Computed values

At the B1WC level, GaAl5SbAs5 (Pmm2, No. 25) (under +1.5% shear between [100] and [010]) shows a calculated minimum vertical band gap of 1.725 eV.
At the GW (G0W0 from PBE) level, LaYScAlO6 (R3) (-1.5% uniaxial strain along [11-20]) shows a calculated minimum vertical band gap of 6.512 eV.
According to optB88-vdW, Pt2Ge3Se5 (R-3m) (remark: doubtful: it includes the strain energy of another functional's geometry) has a ΔH_f of -0.09 eV/atom.
According to OFR2, Rb2GeSe2O8 (R-3m, No. 166) has a ΔH_f of -1.07 eV/atom.